| formula | system | functional | remark | result |
|---|---|---|---|---|
| F/SiO<sub>2</sub>(0001) (α-quartz, F coverage 9.7 nm⁻²) | etch step (*O)2SiF2 + HF(g) + H2O(g) → (*O)SiF3 + *OH + H2O(g) (HF breaking the Si-O back bond, with H2O as the proton's relay), supercell cross-section 1.44 nm² | r2SCAN+rVV10 | the saddle may be that of another motion; charges from the smooth valence density | Bader charge on the reacting Si in the TS 3.29 e; Bader charge on the reacting F in the TS -0.84 e |
| clean β-Si<sub>3</sub>N<sub>4</sub>(0001) surface | etch step Br2(g) → Br (on 1 N and 1 Si) + Br (on 1 Si) (Br2 breaking its Br-Br bond), supercell cross-section 1.50 nm² | r2SCAN+rVV10 | the surface is metastable, as it has a lower form; charges from the smooth valence density | Bader charge on the reacting Si in the TS 2.94 e; Bader charge on the reacting N in the TS -2.18 e |
| clean tantalum (110) surface | reaction Cl* + SiMe3* → SiMe3Cl (ligand's removal by a reducing agent's fragment; following SiMe3Cl → SiMe3* + Cl*; the grafted Si is bonded to three Ta of the surface), periodic surface cell, 1.23 nm² | r2SCAN+rVV10 | - | Bader charge on the reacting Si atom in the transition state 2.65 e; Bader charge on the reacting Cl atom in the transition state -0.83 e |